With LDA, we obtain for tetragonal ordered AlSb$_{0.5}$As$_{0.5}$ [P-4m2] (remark: doubtful: it includes the strain energy of another functional's geometry) a mixing energy relative to AlSb and AlAs in the F-43m structure of 33.80 meV atom⁻¹.
With B3PW91, we obtain for cubic ordered AlSb$_{0.25}$As$_{0.75}$ [P-43m] (remark: doubtful: it includes the strain energy of another functional's geometry) a mixing energy relative to AlSb and AlAs in the F-43m structure of 31.69 meV atom⁻¹.